Calculated properties

compound  symmetry  case  method  calculated band gap Eg [eV]
(101) Mg5Au4Ge surface  P4/mmm  thickness t = 9.5 Å  DFT-PBEsol  0.00
(10-10) Mn6Ge2P surface  P-62m  thickness t = 16.4 Å  HSEsol  0.00